Crystal  Case  Method  Result
gaseous YCl2(NEt2)⁺  doublet, cation of: dichloro(diethylamido)yttrium  ωB97X-D3(BJ)  Hirshfeld charge on the Y atom 0.84 e; Hirshfeld charge on each Cl atom -0.24 e; Hirshfeld charge on the diethylamido ligand 0.64 e; Hirshfeld spin population on the Y atom 0.03; Hirshfeld spin population on each Cl atom 0.01; Hirshfeld spin population on the diethylamido ligand 0.95
gaseous YCl3(NMe3)⁺  doublet, in loosely held pieces, cation of: trichloro(trimethylamine)yttrium  ωB97X-D3(BJ)  Hirshfeld charge on the Y atom 0.89 e; Hirshfeld charge on each Cl atom -0.26 e; Hirshfeld spin population on the Y atom 0.00; Hirshfeld spin population on each Cl atom 0.00